Computed values

FeCaOTe [P2₁/m, No. 11], -1% biaxial strain parallel to (001)
functional: r²SCAN
longest distance from Ca to its first shell of neighbours: 2.302 Å
strain normal to the (001) plane: 0.298 %

SrCaMg4O6 [C2/m], +1% biaxial strain in the (001) plane
functional: HSE
longest distance from Ca to its first shell of neighbours: 2.658 Å
strain normal to the (001) plane: -0.540 %

CaPdSn2 [Cmcm], at 6 GPa
functional: r²SCAN
longest distance from Ca to its first shell of neighbours: 3.499 Å
change in volume: -7.404 %

CaGe₂O₅ [P1̄, No. 2], +2% biaxial strain parallel to (010)
functional: HSE
longest distance from Ca to its first shell of neighbours: 3.138 Å
strain normal to the (010) plane: -1.065 %

Ba2CaAu [Pmmn], -0.8% biaxial strain in the (100) plane
functional: r²SCAN
longest distance from Ca to its first shell of neighbours: 2.954 Å
strain normal to the (100) plane: 0.688 %

Sr3CaAu6Ag2 [F222], at 1 GPa
functional: r²SCAN
longest distance from Ca to its first shell of neighbours: 3.324 Å
change in volume: -1.870 %

CdCa₂PSb [Cmc2₁, No. 36], -0.5% strain applied along the [100] axis
functional: r²SCAN
longest distance from Ca to its first shell of neighbours: 3.609 Å
mean transverse strain: 0.157 %

Ag₂Ca [Imma, No. 74], +2% biaxial strain parallel to (001)
functional: r²SCAN
longest distance from Ca to its first shell of neighbours: 4.034 Å
strain normal to the (001) plane: -2.110 %

BaCaTi2O6 [Amm2], -3% biaxial strain in the (010) plane
functional: r²SCAN
longest distance from Ca to its first shell of neighbours: 2.847 Å
strain normal to the (010) plane: 1.692 %

ZnIrLaCa [Amm2, No. 38], -1.5% strain applied along the [001] axis
functional: r²SCAN
longest distance from Ca to its first shell of neighbours: 3.210 Å
mean transverse strain: 0.417 %

SnCaCl₄ [C2/m, No. 12], +3.6% biaxial strain parallel to (100)
functional: r²SCAN+rVV10
longest distance from Ca to its first shell of neighbours: 2.791 Å
strain normal to the (100) plane: -4.545 %

Ba3Sr2CaPd3Ag3 [C2], -2% biaxial strain in the (100) plane
functional: r²SCAN
longest distance from Ca to its first shell of neighbours: 3.427 Å
strain normal to the (100) plane: 1.541 %

Zn₂Mg₂CaSrGe₄ [C222, No. 21]
functional: r²SCAN
longest distance from Ca to its first shell of neighbours: 3.528 Å

SrCaPdNiAs4 [P1]
functional: r²SCAN
longest distance from Ca to its first shell of neighbours: 3.500 Å

Ca3Mg [Cmcm], +1.5% uniaxial strain along [001]
functional: r²SCAN
longest distance from Ca to its first shell of neighbours: 4.260 Å
mean transverse strain: -0.653 %

Pb₂CaTe₃ [Immm, No. 71]
functional: r²SCAN
longest distance from Ca to its first shell of neighbours: 3.247 Å